First-principles data

Compound, Symmetry, Case, Functional, Remark, Result
Y3Sc2InN6, No. 164, "neutral Y monovacancy (V(Y)) (site 1 of 2), simulation box of 48 atoms", PBEsol, "doubtful: the moment doesn't fit the electron count, so bands are partly filled on this k-mesh", net spin moment of the cell 0.890 μB; largest spin moment on one atom 0.158 μB
oxide argyrodite Li6PO5Br, -, "neutral Br monovacancy (V(Br)), simulation box of 52 atoms", r2SCAN, -, net spin moment of the cell 1 μB; largest spin moment on one atom 0.012 μB
AgVF6, No. 132, "neutral vanadium on the Ag site, simulation box of 32 atoms", PBEsol, -, net spin moment of the cell 4 μB; largest spin moment on one atom 1.254 μB
monoclinic Cu2SiS3, -, "Mo at the Si position (Mo(Si)), substituted fraction x = 1/6", r2SCAN, -, net spin moment of the cell 2 μB
Cs2KZrOF5, No. 107, "neutral F monovacancy (V(F)) (6-fold site), simulation box of 30 atoms", r2SCAN, doubtful: two programs disagree under PBEsol, net spin moment of the cell 1 μB
CrAlF6, R-3, "neutral Al vacancy, 32-atom cell", r²SCAN+rVV10, -, net spin moment of the cell 9 μB; largest spin moment on one atom 2.543 μB
Li5PS, No. 123, "Ge at the P position (Ge(P)), substituted fraction x = 1/8", AM05, doubtful, net spin moment of the cell 0.251 μB; largest spin moment on one atom 0.071 μB
TiSnS4, No. 82, "In at the Ti position (In(Ti)), substituted fraction x = 1/5", PBEsol, -, net spin moment of the cell 0.999 μB; largest spin moment on one atom 0.101 μB
KMgTlSiTe4, I222, "Br substituting for Te, 1 in 16", vdW-DF-C09, -, net spin moment of the cell 1 μB; largest spin moment on one atom 0.439 μB
ordered W0.5Mo0.5S2, No. 160, "Al at the Mo position (Al(Mo)) (site 2 of 2), dopant: Al, 16.7%", r2SCAN, doubtful, net spin moment of the cell 0.207 μB; largest spin moment on one atom 0.062 μB
BaGa2B2O7, Cmcm, "neutral Ga vacancy, 24-atom cell", DD-r²SCANH, -, net spin moment of the cell 3 μB; largest spin moment on one atom 0.770 μB
D022 VPd3, No. 139, "W at the vanadium position (W(V)), substituted fraction x = 1/8", r2SCAN, doubtful, net spin moment of the cell 9.285 μB
BaCu3O4, No. 65, "Rb at the Ba position (Rb(Ba)), substituted fraction x = 1/4", EV93, -, net spin moment of the cell 2.996 μB; largest spin moment on one atom 0.398 μB
KNa2Au3As2, R-3m, "neutral As vacancy, 32-atom cell", PBEsol, doubtful, net spin moment of the cell 0.176 μB; largest spin moment on one atom 0.005 μB
CrHfCN, No. 156, "neutral Hf monovacancy (V(Hf)) (next to 6 N), simulation box of 48 atoms", HSE06, -, net spin moment of the cell 31.95 μB; largest spin moment on one atom 2.643 μB
BaZrO3, No. 140, "Ge at the O position (Ge(O)) (4-fold site), substituted fraction x = 1/24", r2SCAN, -, net spin moment of the cell 2 μB; largest spin moment on one atom 0.700 μB